Simulation summary

formula & system & theory & V displacement from the ideal lattice site [angstrom] \\
\hline
cubic diamond (C) & substitutional vanadium, q = +1, with off-site relaxation of the vanadium atom & r2SCAN meta-GGA & 0.53 \\